Computed values

LAK with a full core hole on r2SCAN geometries run on low-density a-InGaZnO₄ model with ρ = 4.75 g·cm⁻³, O atom (neighbours Zn at 1.89 Å (which has 3 O), Zn at 1.96 Å (4 O), Zn at 2.00 Å (4 O), Zn at 2.04 Å (4 O); 2.74 Å from the defect) at an O vacancy (charge +2; the missing O was bonded to 1 In and 3 Zn; nearest metals Zn at 2.0 Å, Zn at 2.5 Å, In at 2.5 Å, Zn at 2.9 Å and Zn at 3.2 Å), 1 eV broadening, energies calibrated against the measured ZnO peak (remark: such values missed their lab check; a learned potential made the glass) finished: O K-edge absorption onset at a cross section of 0.25 Mb = 531.71 eV, centre of gravity of the oxygen K-edge X-ray absorption spectrum over 528–548 eV = 538.64 eV, location of the 1st of 3 maxima in the O K-edge absorption cross-section = 534.1 eV, O K-edge absorption peak energy (2nd of 3 peaks) = 536.8 eV, E_peak (O K-edge absorption, peak 3 of 3) = 545.0 eV
r2SCAN with a full core hole run on amorphous Ga-Zn oxide (Ga:Zn = 1:1), O atom (neighbours Ga at 1.83 Å (which has 4 O), Zn at 1.89 Å (4 O), Zn at 1.90 Å (4 O)), defect-free, quenched sample 3, 1 eV broadening, energy scale calibrated to ZnO's measured peak (remark: such values missed their lab check; a learned potential made the glass) finished: O K-edge absorption onset at a cross section of 0.25 Mb = 532.30 eV, centre of gravity of the oxygen K-edge X-ray absorption spectrum over 528–548 eV = 538.63 eV, location of the 1st of 2 maxima in the O K-edge absorption cross-section = 535.7 eV, O K-edge absorption peak energy (2nd of 2 peaks) = 542.1 eV
LAK with a full core hole on r2SCAN geometries run on amorphous In-Ga-Zn oxide (In:Ga:Zn = 1:2:1), O atom (neighbours Ga at 1.94 Å (which has 5 O), Ga at 1.98 Å (5 O), Zn at 1.99 Å (4 O), Zn at 2.48 Å (4 O); 2.53 Å from the defect) at an O vacancy (charge 0; the missing O was bonded to 1 In and 2 Zn; nearest metals Zn at 1.6 Å, In at 1.6 Å, Zn at 1.9 Å, Ga at 3.4 Å and Ga at 3.6 Å), 1 eV broadening, energy scale calibrated to ZnO's measured peak (remark: such values missed their lab check; a learned potential made the glass) finished: O K-edge absorption onset at a cross section of 0.25 Mb = 531.83 eV, centre of gravity of the oxygen K-edge X-ray absorption spectrum over 528–548 eV = 538.22 eV, location of the 1st of 3 maxima in the O K-edge absorption cross-section = 533.3 eV, O K-edge absorption peak energy (2nd of 3 peaks) = 534.9 eV, E_peak (O K-edge absorption, peak 3 of 3) = 540.5 eV
LAK with a full core hole on r2SCAN geometries run on amorphous oxide of Ga and Zn in the atomic ratio 5:1, O atom (neighbours Ga at 1.93 Å (which has 4 O), Ga at 1.95 Å (5 O), Ga at 1.95 Å (3 O), Zn at 2.37 Å (6 O); 2.67 Å from the defect) at an O vacancy (charge 0; the missing O was bonded to 3 Ga; nearest metals Ga at 1.5 Å, Ga at 1.6 Å, Ga at 2.8 Å, Ga at 3.1 Å and Ga at 3.7 Å), 1 eV broadening, energies calibrated against the measured ZnO peak (remark: such values missed their lab check; a learned potential made the glass) finished: O K-edge absorption onset at a cross section of 0.25 Mb = 532.81 eV, centre of gravity of the oxygen K-edge X-ray absorption spectrum over 528–548 eV = 538.56 eV, location of the 1st of 3 maxima in the O K-edge absorption cross-section = 534.3 eV, O K-edge absorption peak energy (2nd of 3 peaks) = 537.3 eV, E_peak (O K-edge absorption, peak 3 of 3) = 539.7 eV
LAK with a full core hole on r2SCAN geometries run on amorphous In-Ga-Zn oxide (In:Ga:Zn = 2:3:1), O atom (neighbours Ga at 1.81 Å (which has 4 O), Ga at 1.86 Å (4 O), In at 2.12 Å (6 O); 2.06 Å from the defect) at an O vacancy (charge +2; the missing O was bonded to 1 In and 2 Ga; nearest metals Ga at 2.3 Å, Ga at 2.4 Å, In at 2.6 Å, Zn at 2.8 Å and Ga at 3.1 Å), 1 eV broadening, energy scale calibrated to ZnO's measured peak (remark: such values missed their lab check; a learned potential made the glass; includes a lasting rearrangement of the glass) finished: O K-edge absorption onset at a cross section of 0.25 Mb = 532.88 eV, centre of gravity of the oxygen K-edge X-ray absorption spectrum over 528–548 eV = 538.78 eV, location of the 1st of 2 maxima in the O K-edge absorption cross-section = 534.5 eV, O K-edge absorption peak energy (2nd of 2 peaks) = 540.1 eV
r2SCAN with a full core hole run on amorphous 1:3:2 indium-gallium-zinc oxide, O atom (neighbours Ga at 1.88 Å (which has 4 O), Zn at 1.99 Å (4 O), Zn at 2.08 Å (5 O), Zn at 2.20 Å (4 O); 2.79 Å from the defect) at an O vacancy (charge 0; the missing O was bonded to 2 In and 2 Zn; nearest metals Zn at 1.4 Å, In at 1.8 Å, Zn at 2.3 Å, In at 3.1 Å and Zn at 3.2 Å), 1 eV broadening, energies calibrated against the measured ZnO peak (remark: such values missed their lab check; a learned potential made the glass) finished: O K-edge absorption onset at a cross section of 0.25 Mb = 532.14 eV, centre of gravity of the oxygen K-edge X-ray absorption spectrum over 528–548 eV = 538.77 eV, location of the 1st of 4 maxima in the O K-edge absorption cross-section = 533.9 eV, O K-edge absorption peak energy (2nd of 4 peaks) = 537.8 eV, E_peak (O K-edge absorption, peak 3 of 4) = 541.6 eV, position of the 4th of 4 absorption peaks at the O K edge = 544.9 eV
r2SCAN with a full core hole run on amorphous 2:1:3 indium-gallium-zinc oxide, hydroxyl's O at interstitial H (charge +1) (remark: such values missed their lab check; a learned potential made the glass; some sites include a lasting rearrangement of the glass) finished: 29-site average of the O K-shell photoabsorption threshold E_th (0.25 Mb crossing, 1 eV smearing, calibrated to the experimental ZnO peak position) = 533.43 eV, lower end of the range of oxygen K-edge onsets across 29 sites (defined at 0.25 Mb, 1 eV spectral broadening, energy axis calibrated with the measured ZnO peak) = 532.68 eV, O K-edge XANES onset energy (maximum across 29 sites, 0.25 Mb cross-section criterion, 1 eV broadening, energy scale aligned with the measured ZnO peak) = 534.24 eV, O K-edge NEXAFS onset scatter (1σ, N = 29 sites) = 0.36 eV, mean E_onset at the O K edge (8 sites bonded to 2 In + 1 Zn, threshold 0.25 Mb, broadening 1 eV, calibrated to expt. ZnO peak) = 533.23 eV, 3-site average of the K-shell photoabsorption threshold E_th of O in 3-fold In coordination (0.25 Mb crossing, 1 eV smearing, calibrated to the experimental ZnO peak position) = 533.27 eV